First-principles data

## SnTi3O8(100) in Cmmm
r2SCAN+rVV10 results
surface energy: 0.9 J/m2

## Sr5Mo2N7 in P-1, (010) surface
r2SCAN+rVV10 results
surface energy: 1.1 J/m2

## La3Cu2 in C2/m, (001) surface
DFT (r2SCAN) results
surface energy: 0.7 J/m2

## Tl8S3Cl2(10-1) in C2/m
r2SCAN+rVV10 results
surface energy: 0.3 J/m2

## Ir2Bi2O7 pyrochlore(111)
DFT (r2SCAN) results
surface energy: 1.2 J/m2

## AuCu3-type In3Sc(111) in Pm-3m
DFT (r2SCAN) results
surface energy: 0.6 J/m2

## orthorhombic AlAgO2(011)
DFT (r2SCAN) results
surface energy: 1.3 J/m2

## Au7Pd3Li2(110) in Fmmm
r2SCAN+rVV10 results
surface energy: 1.3 J/m2

## Sn2CdBeP4(110) in I-4
DFT (r2SCAN) results
surface energy: 0.8 J/m2

## Zr3Te2(001) in I4/mmm
r2SCAN+D4 results
surface energy: 0.2 J/m2

## Ga3Zr2(100) in Fdd2
r2SCAN+rVV10 results
surface energy: 1.9 J/m2

## ErHSe(11-20) in P-6m2
r2SCAN+rVV10 results
surface energy: 1.4 J/m2

## Al4ZnSr3(0001) in P63mc
DFT (r2SCAN) results
surface energy: 0.6 J/m2

## ScHo3O6(21-31) in R-3
r2SCAN+rVV10 results
surface energy: 1.6 J/m2

## CaPdZn in Pnma, (100) surface
DFT (r2SCAN) results
surface energy: 1.0 J/m2

## SbTe3(210) in P4/mmm
r2SCAN+rVV10 results
surface energy: 0.3 J/m2

## Ba2Ag3InSn4 in C2, (101) surface
DFT (r2SCAN) results
surface energy: 0.6 J/m2

## InTh3(110) in Pm-3m
r2SCAN+rVV10 results
surface energy: 1.5 J/m2

## TaYSr2O6(11-3) in P21/c
DFT (r2SCAN) results
surface energy: 1.3 J/m2

## Gd2SiO5 in C2/c, (20-1) surface
DFT (r2SCAN) results
surface energy: 1.0 J/m2

## Ni2W3N(211) in P4132, without spin polarization
DFT (r2SCAN) results
surface energy: 3.1 J/m2

## PdIn6Sn2 in C2, (010) surface
r2SCAN+rVV10 results
surface energy: 0.7 J/m2

## CaPdIn4 in Cmcm, (112) surface
DFT (r2SCAN) results
surface energy: 0.7 J/m2

## Rb2PdP2 in Cmcm, (110) surface
DFT (r2SCAN) results
surface energy: 0.3 J/m2

## RhNi3Si4(111) in Pm, without spin polarization
DFT (r2SCAN) results
surface energy: 1.9 J/m2

## RhMnSb6(001) in C2/m
DFT (r2SCAN) results
surface energy: 0.7 J/m2

## BaZrAs2O8(201) in C2/m
r2SCAN+rVV10 results
surface energy: 0.7 J/m2

## In2TiMg(211) in P4/mmm
DFT (PBEsol) results
surface energy: 1.1 J/m2

## Co2RuGa in Fm-3m, (111) surface
DFT (r2SCAN) results
surface energy: 2.3 J/m2

## AlFe3Nb2(11-23) in P63/mmc
DFT (r2SCAN) results
surface energy: 2.7 J/m2

## WNiO4(010) in P2/c
DFT (r2SCAN) results
surface energy: 0.8 J/m2

## Al3Ti4(10-12) in P6/mmm
DFT (r2SCAN) results
surface energy: 2.1 J/m2